At the DD-PBE0 on HSE06 geometries level, a V_Al-Ge_Al pair in sapphire (Al2O3) (charge -1, spin 1/2, about C1 symmetry, nucleus: Al with 6 O at 1.86 to 1.94 Å, 1.89 Å from the atom with the most spin) (remark: the isotropic part lacks core polarization) shows a ²⁷Al Fermi contact coupling A_iso of -20.0 MHz and a ²⁷Al anisotropic hyperfine constant b (A∥ = a + 2b) of 1.14 MHz.